At the PET-OMAD-S (machine-learned potential) level, hexagonal TaNb₅N₆ [P6̄2m, No. 189] shows a formation energy of -1.33 eV per atom.
At the r2SCAN+D3(BJ)-ATM level, monoclinic H₁₆AsP₃F₄ [Cm, No. 8] (remark: doubtful) shows a hole mass (harmonic mean over directions) of 4.572 m_e.
At the PBEsol level, Bi substituting for S (next to 3 Sn) in HfSn3S8 [R-3m] (1 in 32) (remark: doubtful) shows a net spin moment of the cell of 0.021 μB and a largest spin moment on one atom of 0.002 μB.
According to HSEsol, monoclinic GeSiO₄ [C2, No. 5] has a calculated band gap of 5.64 eV.
According to r2SCAN+rVV10, a freestanding sheet of rhombohedral BiSbI₆ [R3, No. 146] (layer count 3) has an ionization energy of 6.33 eV.
According to PBE, a neutral vacant Fe site (Va_Fe) in filled skutterudite LaFe₄Sb₁₂ (34 atoms per supercell) (remark: doubtful) has a net spin moment of the cell of 0.000 μB and a largest spin moment on one atom of 0.000 μB.
According to PET-OMat-S (machine-learned potential), Ir substituting for Ta (Ir_Ta) in trirutile-type MgTa₂O₆ (1-in-8 replacement) has a substitution energy of 8.42 eV.
According to r2SCAN, Cl substituting for O (Cl_O) (next to 3 Mg and 3 Zn) in trigonal Mg₂ZnO₃ [P3̄m1, No. 164] (1-in-12 replacement) has a calculated widest gap near the Fermi level of 3.013 eV and a calculated gap between filled and empty levels of 0.000 eV.